Computed values

transition-state theory on ωB97M-V//r2SCAN+rVV10 predicts that the reaction [C6H5N]H* + Hf(NMe2)4 → [C6H5N]Hf(NMe2)3* + HNMe2 (Hf(NMe2)4 = tetrakis(dimethylamido)hafnium) at a full inhibitor layer of aniline (bound by aniline + OH* → C6H6N* + H2O; 3.9 per nm²) on amorphous Ta2O5 surface bearing 4.7 OH groups per nm² (1.27 nm² periodic slab, gas held at 10 Pa) (remark: not checked against measurements; from a constrained structure, not a true saddle; one patch of a glass that a learned potential made; the slab has a lower form; with estimated vibrations) has an Arrhenius activation energy for reaction from the adsorbed state (250 °C) of 1.30 eV, a base-10 logarithm of the unimolecular rate constant from the adsorbed state in s⁻¹ at 250 °C of -4.0 and a log10 γ (γ = reaction probability per collision) at 250 °C of -15.8.

transition-state theory on ωB97M-V//r2SCAN+rVV10 gives the reaction [C5H7O2]* + Hf(MeCp)2Me(OMe) → Me* + [C5H7O2]Hf(MeCp)2(OMe) (Hf(MeCp)2Me(OMe) = methoxo(methyl)bis(methylcyclopentadienyl)hafnium) at a full inhibitor layer of acetylacetone (enol) (bound by Hacac + NH2* → C5H7O2* + NH3; 3.4 per nm²) on amorphous Si3N4 film surface with NH2 and NH site densities of 4.3 and 4.3 nm⁻², respectively (1.16 nm² periodic slab, gas held at 10 Pa) (remark: not checked against measurements; from a constrained structure, not a true saddle; its edge-sharing tetrahedra may be unusually reactive; one patch of a glass that a learned potential made; the slab has a lower form; with estimated vibrations) an Arrhenius activation energy for reaction from the adsorbed state (250 °C) of 5.95 eV, a base-10 logarithm of the unimolecular rate constant from the adsorbed state in s⁻¹ at 250 °C of -47.5 and a log10 γ (γ = reaction probability per collision) at 250 °C of -58.5.

transition-state theory on optB88-vdW//r2SCAN+rVV10 predicts that the reaction C6H6N* + H2 → aniline + H* at a full inhibitor layer of aniline (bound by aniline → C6H6N* + ½ H2; 1.9 per nm²) on clean Ru(0001) (1.57 nm² periodic slab, gas held at 10 Pa) (remark: r2SCAN+rVV10 missed its lab check on layers' densities and losses) has an Arrhenius activation energy for reaction from the adsorbed state (250 °C) of 0.29 eV, a base-10 logarithm of the unimolecular rate constant from the adsorbed state in s⁻¹ at 250 °C of 9.7, a log10 of the rate constant of the reverse reaction in s⁻¹ at 250 °C of 6.7, a −kB d ln k_des/d(1/T) of the gaseous product at 250 °C of 2.18 eV, a log10 k_des (k_des in s⁻¹) for the gaseous product at 250 °C of -2.1 and a log10 γ (γ = reaction probability per collision) at 250 °C of -11.8.

transition-state theory on r2SCAN+rVV10 predicts that the reaction [CH3S]* + Ru(tmm)(CO)3 → [CH3S]Ru(tmm)(CO)2* + CO (Ru(tmm)(CO)3 = tricarbonyl(trimethylenemethane)ruthenium) at a full inhibitor layer of methanethiol (bound by MeSH → CH3S* + ½ H2; 6.1 per nm²), less one molecule per cell, on clean Cu(111) (1.48 nm² periodic slab, gas held at 10 Pa) (remark: not checked against measurements; an unconfirmed saddle; with estimated vibrations) has an Arrhenius activation energy for reaction from the adsorbed state (250 °C) of 1.54 eV, a log10(A / s⁻¹) for the reaction from the adsorbed state at 250 °C of 13.0, a base-10 logarithm of the unimolecular rate constant from the adsorbed state in s⁻¹ at 250 °C of -1.8, a log10 of the rate constant of the reverse reaction in s⁻¹ at 250 °C of 2.2 and a log10 γ (γ = reaction probability per collision) at 250 °C of -12.6.

transition-state theory on rev-vdW-DF2//r2SCAN+rVV10 predicts that the reaction HfCl4 → HfCl3* + Cl* at a full inhibitor layer of C6H6 (bound by C6H6 → C6H5* + ½ H2; 2.7 per nm²) on bare W(110) (1.48 nm² cell, gas at 10 Pa) (remark: not checked against measurements; from a constrained structure, not a true saddle; the top may be a constrained point on the way into the layer; with estimated vibrations) has an Arrhenius activation energy for reaction from the adsorbed state (250 °C) of 0.24 eV, a base-10 logarithm of the unimolecular rate constant from the adsorbed state in s⁻¹ at 250 °C of 10.8, a log10 of the rate constant of the reverse reaction in s⁻¹ at 250 °C of 12.2 and a base-10 logarithm of the per-site forward rate in s⁻¹ at 250 °C, assuming no reverse reaction of 1.1.

transition-state theory on rev-vdW-DF2//r2SCAN+rVV10 gives the reaction O-H* + MoOCl4 → O-MoOCl3* + HCl at a full inhibitor layer of bis(dimethylamino)dimethylsilane (bound by SiMe2(NMe2)2 + H* → SiC4H12N* + C2H7N; 2.1 per nm²), less one molecule per cell, on amorphous SiO2 surface bearing 4.1 OH groups per nm² (1.45 nm² periodic slab, gas held at 10 Pa) (remark: not checked against measurements; one patch of a glass that a learned potential made; the adsorbed precursor is ionized, so this holds only at about one per cell; the reference layer relaxed to a lower form; the slab has a lower form; with estimated vibrations) an Arrhenius activation energy for reaction from the adsorbed state (400 °C) of 0.88 eV and a base-10 logarithm of the unimolecular rate constant from the adsorbed state in s⁻¹ at 400 °C of 6.4.

transition-state theory on r2SCAN+rVV10 gives the reaction Ru(EtCp)2 → C14H17Ru* + H* (by C-H scission; Ru(EtCp)2 = bis(ethylcyclopentadienyl)ruthenium) at a full inhibitor layer of (dimethylamino)trimethylsilane (bound by SiMe3(NMe2) → SiC5H14N* + ½ H2; 2.0 per nm²) on bare Mo(110) (1.54 nm² cell, gas at 10 Pa) (remark: not checked against measurements; the inhibitors move aside, over an unknown barrier; with estimated vibrations) an Arrhenius activation energy for reaction from the adsorbed state (250 °C) of 1.01 eV, a log10(A / s⁻¹) for the reaction from the adsorbed state at 250 °C of 12.9, a base-10 logarithm of the unimolecular rate constant from the adsorbed state in s⁻¹ at 250 °C of 3.2, a log10 of the rate constant of the reverse reaction in s⁻¹ at 250 °C of 2.6 and a log10 γ (γ = reaction probability per collision) at 250 °C of -8.6.

transition-state theory on rev-vdW-DF2//r2SCAN+rVV10 predicts that the reaction O-[C3H9Si]* + MoCl5 → O-MoCl4* + [C3H9Si]Cl at a full inhibitor layer of (dimethylamino)trimethylsilane (bound by SiMe3(NMe2) + H* → SiC3H9* + C2H7N; 3.0 per nm²) on hydroxylated monoclinic ZrO2(-111), with 4.5 bridging OH per nm² (1.33 nm² cell, gas at 10 Pa) (remark: not checked against measurements; a higher saddle may lie on the way; a surface atom is drawn up, over an unknown barrier; an unconfirmed saddle; other bonds change too; with estimated vibrations) has an Arrhenius activation energy for reaction from the adsorbed state (400 °C) of 0.65 eV, a base-10 logarithm of the unimolecular rate constant from the adsorbed state in s⁻¹ at 400 °C of 7.2, a log10 of the rate constant of the reverse reaction in s⁻¹ at 400 °C of 0.3 and a log10 γ (γ = reaction probability per collision) at 400 °C of -7.7.

transition-state theory on HSE06-D3(BJ)//r2SCAN+rVV10 gives the reaction C6H5S* + H2 → PhSH + H* at a full inhibitor layer of benzenethiol (bound by PhSH + OH* → C6H5S* + H2O; 2.7 per nm²) on amorphous Al2O3 surface bearing 7.2 OH groups per nm² (1.11 nm² periodic slab, gas held at 10 Pa) (remark: r2SCAN+rVV10 missed its lab check on layers' densities and losses; a higher saddle may lie on the way; includes a surface proton's move; one patch of a glass that a learned potential made; other bonds change too; the reference surface relaxed to a lower form; the slab has a lower form) an Arrhenius activation energy for reaction from the adsorbed state (250 °C) of 1.22 eV and a base-10 logarithm of the unimolecular rate constant from the adsorbed state in s⁻¹ at 250 °C of -0.7.

transition-state theory on HSE06-D3(BJ)//r2SCAN+rVV10 predicts that the reaction O-H* + HfCp(OMe)3 → O-Hf(C5H5)(OMe)2* + MeOH (HfCp(OMe)3 = (cyclopentadienyl)trimethoxohafnium) on wurtzite CoO(0001) with 5.7 bridging OH per nm² (a model of cobalt's native oxide) (1.40 nm² cell, gas at 10 Pa) (remark: r2SCAN+rVV10 missed its lab check on sticking probabilities; includes a rearrangement of the surface) has an Arrhenius activation energy for reaction from the adsorbed state (250 °C) of 0.23 eV and a base-10 logarithm of the unimolecular rate constant from the adsorbed state in s⁻¹ at 250 °C of 12.2.

transition-state theory on optB88-vdW//r2SCAN+rVV10 gives the reaction aniline → NHPh* + H* (by N-H scission) on clean Pt(111) (1.07 nm² periodic slab, gas held at 10 Pa) (remark: r2SCAN+rVV10 missed its lab check on sticking probabilities; its electronic state is in doubt) an Arrhenius activation energy for reaction from the adsorbed state (250 °C) of 0.95 eV, a base-10 logarithm of the unimolecular rate constant from the adsorbed state in s⁻¹ at 250 °C of 3.4, a log10 of the rate constant of the reverse reaction in s⁻¹ at 250 °C of 9.1 and a log10 γ (γ = reaction probability per collision) at 250 °C of 0.0.

transition-state theory on optB88-vdW//r2SCAN+rVV10 predicts that the reaction O-H* + Hf(NMe2)4 → O-Hf(NMe2)3* + HNMe2 (Hf(NMe2)4 = tetrakis(dimethylamido)hafnium) at a full inhibitor layer of hexamethyldisilazane (bound by SiMe3(NHSiMe3) + H* → SiC3H9* + SiC3H11N; 2.5 per nm²) on amorphous HfO2 surface bearing 6.7 OH groups per nm² (1.19 nm² periodic slab, gas held at 10 Pa) (remark: not checked against measurements; one patch of a glass that a learned potential made; the top may be a constrained point on the way into the layer; with estimated vibrations) has an Arrhenius activation energy for reaction from the adsorbed state (250 °C) of 1.39 eV, a base-10 logarithm of the unimolecular rate constant from the adsorbed state in s⁻¹ at 250 °C of -3.6 and a log10 γ (γ = reaction probability per collision) at 250 °C of -13.4.

transition-state theory on r2SCAN+rVV10 predicts that the reaction Ge-H* + SiH4 → Ge-SiH3* + H2 on Si0.5Ge0.5(100)-(2×1) with the dangling bond of each dimer atom saturated by one H (1.22 nm² periodic slab, gas held at 10 Pa) (remark: this method missed its lab check on sticking probabilities; one random arrangement of the alloy) has an Arrhenius activation energy for reaction from the adsorbed state (250 °C) of 2.03 eV, a log10(A / s⁻¹) for the reaction from the adsorbed state at 250 °C of 11.9, a base-10 logarithm of the unimolecular rate constant from the adsorbed state in s⁻¹ at 250 °C of -7.6, a log10 of the rate constant of the reverse reaction in s⁻¹ at 250 °C of -11.2 and a log10 γ (γ = reaction probability per collision) at 250 °C of -20.5.

transition-state theory on rev-vdW-DF2//r2SCAN+rVV10 gives the reaction O-H* + Ru(dmpd)2 → O-Ru(dmpd)* + Hdmpd (Ru(dmpd)2 = bis(2,4-dimethylpentadienyl)ruthenium) on Cu2O(100) model of the Cu native oxide, with 5.6 bridging OH sites per nm² (1.43 nm² periodic slab, gas held at 10 Pa) (remark: this method missed its lab check on sticking probabilities; the saddle may be that of another motion) an Arrhenius activation energy for reaction from the adsorbed state (250 °C) of 1.11 eV, a base-10 logarithm of the unimolecular rate constant from the adsorbed state in s⁻¹ at 250 °C of 2.5, a log10 of the rate constant of the reverse reaction in s⁻¹ at 250 °C of 8.0 and a log10 γ (γ = reaction probability per collision) at 250 °C of -9.2.

transition-state theory on optB88-vdW//r2SCAN+rVV10 predicts that the reaction Mo(CO)6 → Mo(CO)5* + CO on amorphous WO3 with an OH density of 4.1 nm⁻², as a model of native W oxide (1.46 nm² periodic slab, gas held at 10 Pa) (remark: r2SCAN+rVV10 missed its lab check on sticking probabilities; an approximate top, which may be no true saddle; one patch of a glass that a learned potential made) has an Arrhenius activation energy for reaction from the adsorbed state (250 °C) of 1.17 eV, a base-10 logarithm of the unimolecular rate constant from the adsorbed state in s⁻¹ at 250 °C of 1.9, a log10 of the rate constant of the reverse reaction in s⁻¹ at 250 °C of 8.7 and a log10 γ (γ = reaction probability per collision) at 250 °C of -9.1.

transition-state theory on rev-vdW-DF2//r2SCAN+rVV10 predicts that the reaction Si-H* + aniline → Si-NHPh* + H2 on Si(110), with one H on each top Si atom (1.25 nm² cell, gas at 10 Pa) (remark: this method missed its lab check on sticking probabilities; with estimated vibrations) has an Arrhenius activation energy for reaction from the adsorbed state (250 °C) of 1.99 eV, a base-10 logarithm of the unimolecular rate constant from the adsorbed state in s⁻¹ at 250 °C of -7.7, a log10 of the rate constant of the reverse reaction in s⁻¹ at 250 °C of -7.1 and a log10 γ (γ = reaction probability per collision) at 250 °C of -20.7.